Relaxed structures from a DFT study of Na at the Σ5 (310)[001] symmetric tilt grain boundary in bcc Mo

They can include metastable forms and reference structures, such as a clean host or a free molecule. Learned potentials proposed many of the starting structures, and made any amorphous part.

A periodic cell (Mo129Na), relaxed in r2SCAN with the first 15 atoms held:
130
Lattice="7.8769 4.9818 0 -7.8769 4.9818 0 0 0 26.3914" pbc="T T T"
Mo -4.726 4.444 0
Mo -1.575 4.444 0
Mo 1.575 4.444 0
Mo 4.726 4.444 0
Mo 0 9.426 0
Mo -1.998 1.502 1.194
Mo 1.153 1.502 1.194
Mo -3.573 6.484 1.194
Mo -0.422 6.484 1.194
Mo 2.728 6.484 1.194
Mo -1.153 1.502 25.198
Mo 1.998 1.502 25.198
Mo -2.728 6.484 25.198
Mo 0.422 6.484 25.198
Mo 3.573 6.484 25.198
Mo -3.469 3.497 2.111
Mo -0.319 3.497 2.11
Mo 2.831 3.498 2.11
Mo -1.895 8.479 2.108
Mo 1.257 8.479 2.111
Mo -0.338 0.486 3.107
Mo -5.064 5.468 3.109
Mo -1.914 5.469 3.105
Mo 1.238 5.468 3.108
Mo 4.388 5.468 3.109
Mo -1.906 2.497 4.113
Mo 1.245 2.496 4.112
Mo -3.482 7.477 4.114
Mo -0.329 7.478 4.114
Mo 2.821 7.477 4.11
Mo -6.632 4.483 5.096
Mo -3.482 4.48 5.097
Mo -0.329 4.478 5.093
Mo 2.822 4.482 5.096
Mo 5.972 4.481 5.094
Mo -0.331 1.487 6.087
Mo -5.057 6.475 6.091
Mo -1.906 6.47 6.082
Mo 1.244 6.474 6.09
Mo 4.393 6.469 6.09
Mo -5.058 3.49 7.088
Mo -1.906 3.489 7.096
Mo 1.242 3.488 7.093
Mo 4.395 3.487 7.098
Mo -0.332 8.47 7.096
Mo -6.629 5.476 8.095
Mo -3.477 5.474 8.081
Mo -0.333 5.471 8.07
Mo 2.819 5.479 8.095
Mo 5.974 5.482 8.087
Mo -3.485 2.488 9.071
Mo -0.325 2.485 9.062
Mo 2.824 2.483 9.081
Mo -1.905 7.465 9.059
Mo 1.242 7.46 9.078
Mo -5.071 4.482 10.082
Mo -1.914 4.489 10.085
Mo 1.241 4.489 10.083
Mo 4.396 4.507 10.075
Mo -0.34 9.487 10.077
Mo -3.494 6.464 11.038
Mo -0.306 6.478 10.984
Mo -1.897 1.486 11.086
Mo 1.244 1.477 11.085
Mo 2.845 6.464 11.092
Mo -0.37 3.417 11.964
Mo -3.584 3.469 12.018
Mo 2.754 3.484 11.995
Mo 1.122 8.421 12.01
Mo -1.998 8.478 11.98
Mo 0.002 0.524 13.197
Mo -4.77 5.486 13.187
Mo 1.622 5.486 13.205
Mo 4.729 5.505 13.192
Na -1.574 5.644 13.196
Mo -2.78 3.419 14.429
Mo 3.605 3.438 14.383
Mo 0.432 3.469 14.376
Mo -1.151 8.476 14.414
Mo 1.975 8.465 14.397
Mo -1.254 1.487 15.305
Mo 1.883 1.484 15.3
Mo 3.484 6.46 15.306
Mo -2.843 6.48 15.408
Mo 0.346 6.466 15.353
Mo -4.393 4.492 16.31
Mo -1.237 4.491 16.309
Mo 1.918 4.485 16.311
Mo 5.064 4.508 16.315
Mo 0.327 9.491 16.316
Mo -2.825 2.487 17.329
Mo 0.334 2.49 17.321
Mo 3.485 2.48 17.314
Mo -1.245 7.467 17.333
Mo 1.902 7.467 17.31
Mo -5.968 5.481 18.298
Mo -2.817 5.473 18.324
Mo 0.327 5.476 18.312
Mo 3.48 5.478 18.298
Mo 6.63 5.485 18.306
Mo -4.395 3.49 19.299
Mo -1.246 3.49 19.295
Mo 1.905 3.491 19.304
Mo 5.057 3.49 19.295
Mo 0.329 8.47 19.293
Mo 0.33 1.489 20.302
Mo -4.397 6.475 20.301
Mo -1.246 6.472 20.309
Mo 1.904 6.476 20.301
Mo 5.054 6.47 20.305
Mo -5.971 4.483 21.296
Mo -2.819 4.478 21.299
Mo 0.333 4.48 21.295
Mo 3.482 4.484 21.296
Mo 6.632 4.482 21.297
Mo -1.244 2.497 22.279
Mo 1.906 2.495 22.282
Mo -2.82 7.479 22.278
Mo 0.331 7.479 22.278
Mo 3.483 7.478 22.28
Mo 0.338 0.487 23.283
Mo -4.39 5.469 23.284
Mo -1.239 5.469 23.287
Mo 1.912 5.468 23.283
Mo 5.063 5.468 23.285
Mo -2.833 3.497 24.284
Mo 0.318 3.497 24.282
Mo 3.469 3.497 24.282
Mo -1.256 8.479 24.285
Mo 1.895 8.479 24.282

A periodic cell (Mo129Na), relaxed in r2SCAN with the first 15 atoms held:
130
Lattice="7.8769 4.9818 0 -7.8769 4.9818 0 0 0 26.3914" pbc="T T T"
Mo -4.726 4.444 0
Mo -1.575 4.444 0
Mo 1.575 4.444 0
Mo 4.726 4.444 0
Mo 0 9.426 0
Mo -1.998 1.502 1.194
Mo 1.153 1.502 1.194
Mo -3.573 6.484 1.194
Mo -0.422 6.484 1.194
Mo 2.728 6.484 1.194
Mo -1.153 1.502 25.198
Mo 1.998 1.502 25.198
Mo -2.728 6.484 25.198
Mo 0.422 6.484 25.198
Mo 3.573 6.484 25.198
Mo -3.471 3.493 2.11
Mo -0.32 3.494 2.112
Mo 2.83 3.495 2.113
Mo -1.896 8.476 2.11
Mo 1.254 8.476 2.114
Mo -0.339 0.481 3.11
Mo -5.065 5.462 3.104
Mo -1.914 5.464 3.11
Mo 1.235 5.461 3.103
Mo 4.386 5.462 3.111
Mo -1.907 2.487 4.113
Mo 1.243 2.489 4.115
Mo -3.484 7.467 4.114
Mo -0.331 7.467 4.115
Mo 2.82 7.471 4.116
Mo -6.633 4.473 5.104
Mo -3.483 4.468 5.094
Mo -0.331 4.469 5.096
Mo 2.82 4.471 5.104
Mo 5.971 4.468 5.095
Mo -0.335 1.472 6.094
Mo -5.057 6.455 6.084
Mo -1.907 6.457 6.098
Mo 1.241 6.456 6.081
Mo 4.393 6.457 6.094
Mo -5.063 3.468 7.104
Mo -1.91 3.47 7.094
Mo 1.245 3.467 7.105
Mo 4.395 3.467 7.087
Mo -0.338 8.448 7.09
Mo -6.638 5.455 8.102
Mo -3.484 5.463 8.073
Mo -0.326 5.462 8.081
Mo 2.826 5.459 8.1
Mo 5.971 5.455 8.089
Mo -3.479 2.474 9.076
Mo -0.337 2.471 9.076
Mo 2.815 2.458 9.068
Mo 1.243 7.432 9.07
Mo -1.91 7.452 9.1
Mo 4.361 4.478 10.046
Mo -5.046 4.478 10.084
Mo -1.913 4.462 10.077
Mo 1.232 4.468 10.088
Mo -0.317 9.455 10.054
Mo -3.49 6.392 11.036
Mo -1.89 1.434 11.073
Mo 1.246 1.464 11.08
Mo -0.281 6.407 11.055
Mo 2.848 6.446 11.082
Mo -3.559 3.442 12.005
Mo -0.429 3.442 12.004
Mo 2.706 3.456 11.997
Mo 1.178 8.453 11.986
Na -2.027 8.378 12.1
Mo 0.036 0.56 13.228
Mo -4.698 5.53 13.194
Mo -1.556 5.469 13.184
Mo 1.59 5.517 13.201
Mo 4.725 5.664 13.288
Mo -2.736 3.506 14.407
Mo 0.405 3.494 14.399
Mo 3.547 3.529 14.4
Mo 2.02 8.471 14.38
Mo -1.141 8.494 14.489
Mo -1.263 1.523 15.322
Mo 1.895 1.507 15.305
Mo -2.833 6.492 15.292
Mo 0.319 6.496 15.293
Mo 3.472 6.491 15.331
Mo -4.395 4.523 16.312
Mo -1.237 4.525 16.318
Mo 1.905 4.516 16.312
Mo 5.067 4.507 16.317
Mo 0.327 9.489 16.299
Mo -2.82 2.506 17.326
Mo 0.332 2.497 17.317
Mo 3.485 2.504 17.315
Mo -1.247 7.483 17.332
Mo 1.901 7.488 17.322
Mo -5.965 5.505 18.306
Mo -2.817 5.503 18.3
Mo 0.33 5.5 18.302
Mo 3.482 5.496 18.305
Mo 6.633 5.501 18.305
Mo -4.396 3.506 19.297
Mo -1.245 3.507 19.296
Mo 1.905 3.508 19.295
Mo 5.057 3.504 19.297
Mo 0.332 8.49 19.289
Mo 0.328 1.505 20.305
Mo -4.4 6.485 20.299
Mo -1.247 6.485 20.305
Mo 1.905 6.486 20.303
Mo 5.054 6.486 20.307
Mo -5.97 4.492 21.297
Mo -2.82 4.494 21.293
Mo 0.33 4.494 21.294
Mo 3.48 4.492 21.296
Mo 6.633 4.493 21.295
Mo -1.245 2.506 22.279
Mo 1.906 2.506 22.277
Mo -2.819 7.488 22.279
Mo 0.331 7.489 22.278
Mo 3.481 7.487 22.278
Mo 0.337 0.494 23.283
Mo -4.389 5.476 23.281
Mo -1.239 5.477 23.283
Mo 1.912 5.476 23.282
Mo 5.063 5.476 23.285
Mo -2.833 3.502 24.282
Mo 0.318 3.502 24.282
Mo 3.469 3.501 24.282
Mo -1.258 8.484 24.282
Mo 1.892 8.483 24.283

A periodic cell (Mo129Na), relaxed in r2SCAN with the first 15 atoms held:
130
Lattice="7.8769 4.9818 0 -7.8769 4.9818 0 0 0 26.3914" pbc="T T T"
Mo -4.726 4.444 0
Mo -1.575 4.444 0
Mo 1.575 4.444 0
Mo 4.726 4.444 0
Mo 0 9.426 0
Mo -1.998 1.502 1.194
Mo 1.153 1.502 1.194
Mo -3.573 6.484 1.194
Mo -0.422 6.484 1.194
Mo 2.728 6.484 1.194
Mo -1.153 1.502 25.198
Mo 1.998 1.502 25.198
Mo -2.728 6.484 25.198
Mo 0.422 6.484 25.198
Mo 3.573 6.484 25.198
Mo -3.472 3.498 2.113
Mo -0.322 3.496 2.108
Mo 2.829 3.497 2.113
Mo -1.897 8.48 2.113
Mo 1.254 8.479 2.106
Mo -0.341 0.489 3.11
Mo -5.068 5.468 3.11
Mo -1.915 5.468 3.109
Mo 1.236 5.47 3.11
Mo 4.386 5.468 3.108
Mo -1.905 2.496 4.112
Mo 1.246 2.5 4.12
Mo -3.484 7.479 4.114
Mo -0.333 7.48 4.12
Mo 2.818 7.478 4.113
Mo -6.632 4.482 5.091
Mo -3.482 4.485 5.102
Mo -0.334 4.481 5.093
Mo 2.819 4.481 5.103
Mo 5.968 4.482 5.102
Mo -0.331 1.489 6.099
Mo -5.058 6.472 6.082
Mo -1.911 6.473 6.084
Mo 1.238 6.471 6.096
Mo 4.391 6.472 6.085
Mo -5.065 3.493 7.087
Mo -1.909 3.494 7.085
Mo 1.244 3.49 7.107
Mo 4.391 3.491 7.097
Mo -0.337 8.472 7.104
Mo -6.633 5.478 8.086
Mo -3.481 5.493 8.11
Mo -0.327 5.478 8.089
Mo 2.824 5.493 8.094
Mo 5.965 5.497 8.091
Mo -1.873 7.489 9.046
Mo -3.484 2.48 9.067
Mo -0.351 2.498 9.078
Mo 2.794 2.5 9.057
Mo 1.252 7.474 9.076
Mo -5.088 4.462 10.057
Mo -1.902 4.461 10.05
Mo 1.241 4.507 10.085
Mo 4.383 4.481 10.089
Mo -0.337 9.491 10.083
Mo -1.895 1.485 11.074
Mo 1.27 1.489 11.073
Mo -0.339 6.477 11.092
Mo 2.829 6.474 11.083
Na -3.45 6.462 11.195
Mo -3.57 3.469 11.985
Mo -0.434 3.481 11.997
Mo 2.653 3.543 12.027
Mo -1.949 8.531 12.027
Mo 1.166 8.469 11.996
Mo -0.031 0.548 13.173
Mo 1.605 5.543 13.226
Mo 4.738 5.531 13.197
Mo -4.782 5.479 13.292
Mo -1.466 5.459 13.284
Mo -2.728 3.456 14.393
Mo 0.43 3.463 14.391
Mo 3.582 3.479 14.373
Mo -1.129 8.451 14.38
Mo 2.005 8.468 14.39
Mo -1.25 1.471 15.325
Mo 1.896 1.465 15.312
Mo -2.83 6.455 15.287
Mo 0.324 6.452 15.334
Mo 3.474 6.456 15.32
Mo -4.377 4.485 16.32
Mo -1.236 4.481 16.317
Mo 1.916 4.481 16.311
Mo 5.07 4.482 16.306
Mo 0.339 9.466 16.318
Mo -2.817 2.475 17.321
Mo 0.333 2.479 17.32
Mo 3.486 2.478 17.306
Mo -1.247 7.456 17.313
Mo 1.907 7.458 17.321
Mo -5.968 5.475 18.3
Mo -2.816 5.475 18.297
Mo 0.334 5.473 18.307
Mo 3.486 5.471 18.302
Mo 6.634 5.472 18.306
Mo -4.394 3.484 19.295
Mo -1.243 3.483 19.295
Mo 1.91 3.484 19.293
Mo 5.06 3.484 19.291
Mo 0.332 8.465 19.294
Mo 0.332 1.484 20.302
Mo -4.394 6.467 20.3
Mo -1.243 6.467 20.301
Mo 1.908 6.467 20.303
Mo 5.059 6.466 20.303
Mo -5.968 4.477 21.295
Mo -2.818 4.478 21.294
Mo 0.334 4.476 21.296
Mo 3.485 4.478 21.295
Mo 6.635 4.477 21.294
Mo -1.242 2.494 22.277
Mo 1.909 2.493 22.277
Mo -2.819 7.476 22.277
Mo 0.332 7.474 22.276
Mo 3.483 7.476 22.277
Mo 0.338 0.484 23.283
Mo -4.388 5.467 23.283
Mo -1.238 5.467 23.284
Mo 1.913 5.467 23.284
Mo 5.064 5.467 23.283
Mo -2.831 3.496 24.283
Mo 0.319 3.496 24.283
Mo 3.47 3.496 24.282
Mo -1.257 8.478 24.282
Mo 1.895 8.478 24.283

A periodic cell (Mo129Na), relaxed in r2SCAN with the first 15 atoms held:
130
Lattice="7.8769 4.9818 0 -7.8769 4.9818 0 0 0 26.3914" pbc="T T T"
Mo -4.726 4.444 0
Mo -1.575 4.444 0
Mo 1.575 4.444 0
Mo 4.726 4.444 0
Mo 0 9.426 0
Mo -1.998 1.502 1.194
Mo 1.153 1.502 1.194
Mo -3.573 6.484 1.194
Mo -0.422 6.484 1.194
Mo 2.728 6.484 1.194
Mo -1.153 1.502 25.198
Mo 1.998 1.502 25.198
Mo -2.728 6.484 25.198
Mo 0.422 6.484 25.198
Mo 3.573 6.484 25.198
Mo -3.47 3.501 2.114
Mo -0.321 3.497 2.111
Mo 2.829 3.5 2.115
Mo -1.897 8.479 2.114
Mo 1.257 8.479 2.114
Mo -0.338 0.487 3.109
Mo -5.066 5.473 3.117
Mo -1.916 5.468 3.109
Mo 1.236 5.466 3.11
Mo 4.389 5.473 3.115
Mo -1.906 2.496 4.121
Mo 1.242 2.495 4.121
Mo -3.482 7.478 4.112
Mo -0.334 7.48 4.117
Mo 2.815 7.478 4.111
Mo -6.637 4.478 5.092
Mo -3.486 4.477 5.108
Mo -0.331 4.481 5.098
Mo 2.822 4.479 5.111
Mo 5.973 4.478 5.092
Mo -0.334 1.49 6.09
Mo -5.063 6.471 6.103
Mo -1.911 6.473 6.082
Mo 1.245 6.474 6.085
Mo 4.396 6.468 6.103
Mo -5.058 3.481 7.099
Mo -1.906 3.504 7.102
Mo 1.238 3.504 7.1
Mo 4.387 3.485 7.099
Mo -0.334 8.471 7.109
Mo -6.606 5.501 8.063
Mo -3.469 5.488 8.096
Mo -0.332 5.473 8.091
Mo 2.806 5.485 8.102
Mo 5.931 5.504 8.05
Mo -3.477 2.491 9.081
Mo -0.333 2.466 9.091
Mo 2.805 2.489 9.085
Mo -1.942 7.428 9.055
Mo 1.27 7.436 9.065
Mo -5.079 4.491 10.079
Mo -1.912 4.492 10.088
Mo 1.239 4.491 10.089
Mo 4.406 4.493 10.092
Na -0.356 9.482 10.09
Mo -1.925 1.529 11.129
Mo 1.288 1.506 11.13
Mo -3.471 6.446 11.078
Mo -0.331 6.47 11.065
Mo 2.82 6.463 11.09
Mo -3.566 3.471 11.995
Mo -0.408 3.488 12.004
Mo 2.726 3.475 12.006
Mo 1.177 8.411 12.031
Mo -2.07 8.407 12.067
Mo 0.012 0.518 13.2
Mo -4.715 5.529 13.205
Mo -1.567 5.516 13.201
Mo 1.577 5.511 13.2
Mo 4.721 5.498 13.201
Mo -2.732 3.475 14.389
Mo 0.424 3.468 14.397
Mo 3.568 3.468 14.403
Mo -1.162 8.452 14.401
Mo 1.992 8.45 14.372
Mo -1.26 1.475 15.3
Mo 1.893 1.47 15.311
Mo -2.831 6.461 15.313
Mo 0.319 6.457 15.314
Mo 3.47 6.456 15.312
Mo -4.389 4.489 16.311
Mo -1.241 4.486 16.305
Mo 1.91 4.489 16.311
Mo 5.061 4.493 16.315
Mo 0.337 9.471 16.312
Mo -2.821 2.48 17.314
Mo 0.328 2.478 17.316
Mo 3.479 2.48 17.319
Mo -1.246 7.461 17.315
Mo 1.905 7.463 17.311
Mo -5.972 5.478 18.3
Mo -2.822 5.477 18.298
Mo 0.329 5.475 18.301
Mo 3.48 5.478 18.302
Mo 6.631 5.478 18.299
Mo -4.397 3.486 19.292
Mo -1.245 3.488 19.29
Mo 1.904 3.487 19.293
Mo 5.054 3.487 19.292
Mo 0.329 8.469 19.291
Mo 0.33 1.487 20.301
Mo -4.396 6.469 20.301
Mo -1.245 6.47 20.3
Mo 1.905 6.47 20.299
Mo 5.055 6.471 20.3
Mo -5.97 4.479 21.293
Mo -2.819 4.48 21.292
Mo 0.331 4.48 21.293
Mo 3.483 4.48 21.293
Mo 6.633 4.48 21.293
Mo -1.245 2.496 22.276
Mo 1.906 2.495 22.277
Mo -2.82 7.478 22.277
Mo 0.331 7.478 22.276
Mo 3.481 7.478 22.276
Mo 0.337 0.487 23.283
Mo -4.389 5.469 23.282
Mo -1.238 5.469 23.282
Mo 1.912 5.469 23.282
Mo 5.064 5.469 23.282
Mo -2.832 3.498 24.28
Mo 0.319 3.497 24.281
Mo 3.47 3.498 24.282
Mo -1.257 8.48 24.282
Mo 1.893 8.479 24.282

A periodic cell (Mo130Na), relaxed in r2SCAN with the first 15 atoms held:
131
Lattice="7.8769 4.9818 0 -7.8769 4.9818 0 0 0 26.3914" pbc="T T T"
Mo -4.726 4.444 0
Mo -1.575 4.444 0
Mo 1.575 4.444 0
Mo 4.726 4.444 0
Mo 0 9.426 0
Mo -1.998 1.502 1.194
Mo 1.153 1.502 1.194
Mo -3.573 6.484 1.194
Mo -0.422 6.484 1.194
Mo 2.728 6.484 1.194
Mo -1.153 1.502 25.198
Mo 1.998 1.502 25.198
Mo -2.728 6.484 25.198
Mo 0.422 6.484 25.198
Mo 3.573 6.484 25.198
Mo -3.496 3.496 2.101
Mo -0.345 3.495 2.096
Mo 2.806 3.495 2.096
Mo -1.92 8.477 2.097
Mo 1.23 8.476 2.096
Mo -0.381 0.485 3.091
Mo -5.107 5.468 3.088
Mo -1.955 5.467 3.094
Mo 1.195 5.467 3.093
Mo 4.346 5.465 3.091
Mo -1.971 2.494 4.09
Mo 1.182 2.495 4.094
Mo -3.544 7.476 4.096
Mo -0.393 7.477 4.096
Mo 2.756 7.479 4.096
Mo -6.711 4.477 5.061
Mo -3.557 4.478 5.075
Mo -0.408 4.483 5.067
Mo 2.741 4.482 5.069
Mo 5.89 4.48 5.068
Mo -0.43 1.49 6.059
Mo -5.152 6.471 6.052
Mo -2.005 6.476 6.059
Mo 1.149 6.471 6.062
Mo 4.297 6.469 6.06
Mo -5.181 3.493 7.068
Mo -2.032 3.496 7.05
Mo 1.131 3.491 7.057
Mo 4.275 3.484 7.069
Mo -0.451 8.465 7.063
Mo -6.766 5.464 8.014
Mo -0.461 5.472 8.049
Mo 2.688 5.482 8.049
Mo 5.834 5.474 8.036
Mo -3.615 5.475 8.053
Mo -3.643 2.505 9.026
Mo -0.474 2.493 9.009
Mo 2.675 2.483 9.011
Mo -2.053 7.474 9.032
Mo 1.094 7.476 9.03
Mo -2.064 4.496 10.038
Mo 1.126 4.504 10.031
Mo -0.528 9.443 10.043
Mo -5.269 4.485 10.067
Mo 4.231 4.472 10.057
Mo 0.989 1.515 10.843
Mo -2.151 1.548 10.907
Mo -3.65 6.424 11.014
Mo -0.439 6.45 10.99
Mo 2.662 6.489 11.032
Mo 2.619 3.419 11.997
Mo -0.464 3.509 11.961
Mo -3.782 3.568 12.01
Mo -2.217 8.354 12.049
Mo 0.882 8.324 12.057
Mo -0.907 0.732 12.874
Mo 4.449 5.599 13.117
Mo 1.578 5.475 13.196
Na -6.299 5.768 13.197
Mo -1.294 5.598 13.276
Mo -3.813 5.726 13.517
Mo -2.503 3.369 14.342
Mo 2.275 8.318 14.332
Mo 0.538 3.418 14.395
Mo 3.62 3.509 14.432
Mo -0.94 8.543 14.387
Mo -1.071 1.442 15.379
Mo 3.592 6.449 15.405
Mo 0.491 6.488 15.362
Mo -2.571 6.528 15.488
Mo 2.164 1.515 15.552
Mo -4.198 4.462 16.348
Mo -1.079 4.472 16.336
Mo 0.545 9.466 16.326
Mo 2.025 4.503 16.363
Mo 5.218 4.495 16.354
Mo -2.672 2.491 17.359
Mo 0.476 2.482 17.381
Mo 3.627 2.494 17.383
Mo -1.084 7.487 17.369
Mo 2.057 7.477 17.361
Mo 0.466 5.482 18.345
Mo 3.615 5.473 18.344
Mo 6.769 5.474 18.341
Mo -5.834 5.464 18.38
Mo -2.681 5.473 18.357
Mo -4.274 3.484 19.329
Mo -1.123 3.484 19.324
Mo 2.021 3.491 19.337
Mo 5.183 3.495 19.342
Mo 0.456 8.475 19.326
Mo 0.427 1.489 20.34
Mo -4.296 6.472 20.334
Mo -1.146 6.468 20.334
Mo 2.002 6.47 20.331
Mo 5.156 6.475 20.333
Mo -5.89 4.476 21.332
Mo -2.738 4.479 21.324
Mo 0.411 4.481 21.324
Mo 3.562 4.482 21.325
Mo 6.711 4.477 21.318
Mo -1.18 2.494 22.297
Mo 1.97 2.495 22.299
Mo -2.753 7.476 22.302
Mo 0.397 7.478 22.296
Mo 3.547 7.477 22.297
Mo 0.381 0.485 23.303
Mo -4.344 5.468 23.301
Mo -1.195 5.465 23.302
Mo 1.955 5.467 23.299
Mo 5.106 5.467 23.299
Mo -2.806 3.493 24.296
Mo 0.345 3.494 24.296
Mo 3.497 3.494 24.295
Mo -1.23 8.477 24.293
Mo 1.92 8.475 24.298

A slab (Mo129Na), relaxed in r2SCAN with the first 15 atoms held:
130
Lattice="7.8769 4.9818 0 -7.8769 4.9818 0 0 0 37.72" pbc="T T F"
Mo -1.161 1.522 17.173
Mo 1.989 1.522 17.173
Mo -2.737 6.504 17.173
Mo 0.414 6.504 17.173
Mo 3.565 6.504 17.173
Mo -4.721 4.457 18.357
Mo -1.57 4.457 18.357
Mo 1.581 4.457 18.357
Mo 4.732 4.457 18.357
Mo 0.005 9.439 18.357
Mo -1.973 1.498 19.564
Mo 1.178 1.498 19.564
Mo -3.548 6.48 19.564
Mo -0.397 6.48 19.564
Mo 2.754 6.48 19.564
Mo -2.824 3.408 6.492
Mo 0.327 3.409 6.492
Mo 3.478 3.409 6.492
Mo -1.248 8.39 6.492
Mo 1.903 8.39 6.492
Mo -1.251 1.572 7.281
Mo 1.899 1.572 7.281
Mo -2.827 6.554 7.282
Mo 0.324 6.554 7.281
Mo 3.475 6.554 7.281
Mo -4.403 4.506 8.245
Mo -1.253 4.506 8.245
Mo 1.898 4.506 8.245
Mo 5.049 4.506 8.245
Mo 0.323 9.488 8.245
Mo -2.825 2.5 9.289
Mo 0.326 2.499 9.289
Mo 3.476 2.499 9.289
Mo -1.25 7.481 9.289
Mo 1.901 7.481 9.289
Mo -5.977 5.488 10.256
Mo -2.826 5.488 10.256
Mo 0.324 5.488 10.256
Mo 3.475 5.488 10.256
Mo 6.626 5.488 10.256
Mo -4.399 3.506 11.27
Mo -1.248 3.506 11.27
Mo 1.902 3.506 11.27
Mo 5.053 3.506 11.27
Mo 0.327 8.488 11.27
Mo 0.32 1.516 12.264
Mo -4.406 6.498 12.264
Mo -1.255 6.498 12.264
Mo 1.896 6.498 12.265
Mo 5.047 6.498 12.264
Mo -5.982 4.506 13.257
Mo -2.831 4.506 13.257
Mo 0.32 4.507 13.257
Mo 3.471 4.507 13.257
Mo 6.622 4.506 13.257
Mo -1.252 2.52 14.249
Mo 1.898 2.52 14.249
Mo -2.828 7.502 14.249
Mo 0.323 7.502 14.248
Mo 3.474 7.502 14.248
Mo 0.328 0.511 15.246
Mo -4.398 5.493 15.246
Mo -1.248 5.493 15.247
Mo 1.903 5.493 15.247
Mo 5.054 5.493 15.247
Mo -2.841 3.52 16.25
Mo 0.31 3.519 16.249
Mo 3.461 3.52 16.248
Mo -1.265 8.502 16.249
Mo 1.886 8.502 16.249
Mo -3.456 3.494 20.469
Mo -0.305 3.494 20.469
Mo 2.846 3.493 20.468
Mo -1.881 8.475 20.466
Mo 1.269 8.476 20.469
Mo -0.318 0.481 21.474
Mo -5.044 5.463 21.475
Mo -1.895 5.463 21.473
Mo 1.255 5.462 21.476
Mo 4.406 5.463 21.474
Mo -1.889 2.496 22.488
Mo 1.261 2.493 22.48
Mo -3.464 7.476 22.486
Mo -0.312 7.475 22.485
Mo 2.839 7.475 22.48
Mo -6.613 4.48 23.462
Mo -3.462 4.478 23.466
Mo -0.308 4.478 23.465
Mo 2.844 4.48 23.461
Mo 5.992 4.476 23.461
Mo -0.31 1.484 24.453
Mo -5.035 6.473 24.465
Mo -1.885 6.47 24.457
Mo 1.265 6.473 24.465
Mo 4.416 6.466 24.455
Mo -5.04 3.484 25.453
Mo -1.892 3.487 25.483
Mo 1.255 3.485 25.453
Mo 4.411 3.485 25.464
Mo -0.319 8.466 25.463
Mo -6.613 5.473 26.456
Mo -3.458 5.47 26.456
Mo -0.325 5.47 26.457
Mo 2.83 5.472 26.456
Mo 5.985 5.472 26.453
Mo -3.463 2.48 27.434
Mo -0.312 2.48 27.433
Mo 2.847 2.466 27.462
Mo -1.888 7.444 27.468
Mo 1.256 7.449 27.461
Mo -5.023 4.448 28.424
Mo 1.25 4.448 28.423
Mo 4.416 4.481 28.423
Mo -0.312 9.463 28.423
Mo -1.886 4.482 28.51
Mo -1.887 1.51 29.49
Mo 1.267 1.497 29.472
Mo -3.468 6.476 29.466
Mo -0.306 6.476 29.467
Mo 2.834 6.479 29.471
Mo -3.553 3.51 30.354
Mo -0.231 3.51 30.353
Mo 2.879 3.53 30.424
Mo -1.891 8.535 30.41
Mo 1.216 8.511 30.426
Mo -0.345 0.375 31.239
Mo -5.092 5.415 31.195
Mo 1.315 5.415 31.194
Mo 4.447 5.359 31.238
Na -1.888 5.808 32.277
